Simulation summary

PBEsol predicts that the band of the O-H stretch of hydrogen-bonded OH2 bonded to Ga (the 4th highest in wavenumber of 5 such; 2 modes per cell) on (0001) surface of GaN with three quarters of the outermost gallium atoms bonded to OH and the remainder to H₂O (lateral cell size 1.0 nm²) (remark: the slab has an unscreened polarization field) has a harmonic band position averaged over modes with intensities as weights of 2405 cm-1.